DFT results

Calculations on InIr₂Y₂ (Immm, No. 71) with PBEsol yield a density of states within about 0.2 eV of the Fermi energy of 0.665 states/eV per atom, a polycrystalline shear modulus in the Voigt-Reuss-Hill approximation of 40.81 GPa, a Hill Young's modulus EH of 110.4 GPa, a Hill-averaged Poisson ratio of 0.353, a longitudinal acoustic velocity (polycrystalline average) of 4.089 km/s and a transverse elastic wave velocity in the polycrystal of 1.949 km/s.
Calculations on La₃Rb₃S₃Te₂Se (Cm, No. 8) with HSE06 yield an atomic volume of 34.6 Å³ per atom.
With PET-MAD-S 1.6 (machine-learned potential), we obtain for Ca₃STe₂ (I4/mmm, No. 139) an elastic stiffness c44 of 24.37 GPa, a Hill-averaged Poisson ratio of 0.217, a longitudinal acoustic velocity (polycrystalline average) of 4.635 km/s, a transverse elastic wave velocity in the polycrystal of 2.785 km/s and a θD from elastic constants of 297.0 K.
Calculations on IrHf₂ (I4/mcm, No. 140) with r2SCAN yield a density of 15.32 g/cm³, a mean nearest-neighbour distance of 2.776 Å, a lattice parameter along the a axis of 6.439 Å, a c lattice constant of 5.742 Å and an avg. NN distance at the Hf site (15 neighbors) of 3.247 Å.